{"formula": "GeSiO4", "sg": "C2", "xc": "vdW-DF", "calculated band gap [eV]": 3.93}